Simulation summary

DD-PBE0 on HSE06 geometries gives the Ga–Sc complex (GaSi–ScSi) in 4H-SiC (space group P6$_3$mc) (4H polytype, charge -1, spin 1/2, on the hexagonal site of Si and the quasi-cubic site of Si, about Cs symmetry, nucleus: Sc with 4 C at 2.10 to 2.17 Å, part of the defect, 2.12 Å from the atom with the most spin) (remark: transition-metal guests' couplings missed their lab check) a ⁴⁵Sc isotropic hfc constant of 28.5 MHz and an anisotropic hyperfine constant b of ⁴⁵Sc (A∥ = a + 2b) of 31.5 MHz. r2SCAN on HSE06 geometries gives the Sc–W complex (ScHf–WHf) in monoclinic HfO$_2$ (charge -1, spin 1, about C1 symmetry, nucleus: Sc with 7 O at 2.07 to 2.35 Å, part of the defect, 3.25 Å from the atom with the most spin) (remark: transition-metal guests' couplings missed their lab check) a ⁴⁵Sc isotropic hfc constant of 3.57 MHz and an anisotropic hyperfine constant b of ⁴⁵Sc (A∥ = a + 2b) of 0.56 MHz.